r²SCAN run on BiMgBaH (P3m1), neutral vacant H site, 32-atom simulation cell finished: net magnetic moment of the simulation cell (spin only) = 1 μB, maximum spin magnetic moment on a single atom = 0.118 μB
LDA run on HfTiF6 (Fm-3m) finished: mean density of states in a window of roughly ±0.4 eV centred on EF = 0.457 states/eV per atom, near-EF spin polarization = 82.23 %, maximum spin magnetic moment on a single atom = 1.520 μB
r²SCAN run on Cr2Cu2SbS6 (C2/m) finished: hole effective mass (harmonic mean over directions) = 0.876 m_0, GH = 16.69 GPa, VRH Young's modulus = 45.86 GPa, maximum spin magnetic moment on a single atom = 2.763 μB, isotropic Poisson ratio (VRH) = 0.374, polycrystalline longitudinal sound velocity = 4.647 km s⁻¹
optB88-vdW run on Sr3Pd2Ge4, (110) film, about 8 Å thick (on the ordered crystal's own axes), with Pt for the outermost Pd finished: electron work function = 3.66 eV
r²SCAN run on MnFe7 (Cmmm) (remark: doubtful) finished: GH = 53.86 GPa, VRH Young's modulus = 144.5 GPa, isotropic Poisson ratio (VRH) = 0.342, polycrystalline longitudinal sound velocity = 5.430 km s⁻¹, polycrystalline transverse sound velocity = 2.663 km s⁻¹, elastic Debye temperature θD = 386.9 K
GGA-PBEsol run on Hf2Ti3Al2C3 (R-3m), neutral Al vacancy, 40-atom cell, from the pure elements finished: formation energy E_f = 2.94 eV
GGA-PBEsol run on ordered CuI₀.₇₅Cl₀.₂₅ (P4̄3m) finished: E_f = -0.29 eV/atom
GGA-PBEsol run on Ru₅W (P6̄2m) finished: cell volume per atom = 13.7 Å³/atom
r²SCAN run on Co₃Ir₂ (I4/mmm), Fe-on-Ir substitution, site fraction 1/10 (remark: doubtful: it relaxed to a cell whose proportions differ from the given one's by over 8%) finished: mean density of states in a window of roughly ±0.4 eV centred on EF = 1.050 states/eV per atom, near-EF spin polarization = -42.30 %, net magnetic moment of the simulation cell (spin only) = 35.66 μB, maximum spin magnetic moment on a single atom = 3.248 μB
HSE run on MgCdO2 (Pmmn) finished: E_f = -1.85 eV/atom
HSE run on Ba2Mg4In3Ga (P-4m2) finished: mean density of states in a window of roughly ±0.4 eV centred on EF = 0.531 states/eV per atom
HSE run on AgBC4N4 (P-43m), Cu substituting for Ag, 1 in 4 finished: calculated largest spacing between adjacent energy levels near the Fermi level = 4.981 eV, calculated energy separation between the highest filled and lowest empty states = 4.981 eV